PET-OMat-S (machine-learned potential) predicts that the (0001) surface of Ag3As (silver arsenide) in P63/mmc (4.8 Å film) has a surface energy of 0.53 J/m2.